At the HISS level, a neutral Ru vacancy in RuPt2 (I4/mmm) (27-atom cell) shows a DOS within ~0.4 eV of EF of 0.744 states/eV per atom.
At the HISS level, the (11-20) face of Co2Rh3Ru (P3m1, No. 156) (slab thickness = 5.3 Å) (remark: doubtful: it includes the strain energy of another functional's geometry) shows an E_surf of 2.0 J/m².